OH-terminated α-cristobalite SiO₂(101) with 4.9 single Si-OH groups per nm², loss peak (mostly the O-H stretch of OH bonded to Si and Y) in the infrared difference spectrum (after less before, reacting groups only, field normal to the surface, 20 cm-1 line width) of the step Y-O-H* + HfCl4 → Y-O-HfCl3* + HCl (earlier: YCp3 binds at O-H and loses Cp as CpH, then H2O replaces the grafted group's Cp with OH, releasing CpH (twice)), cell area 1.6 nm² / r²SCAN+rVV10 (remark: not checked against measurements; one OH had gained or lost an atom beforehand, which the equation doesn't show; noisy force constants; the product may have lower forms) / infrared (IR) absorption intensity lost per simulation cell, as for one line of the same height 28 km/mol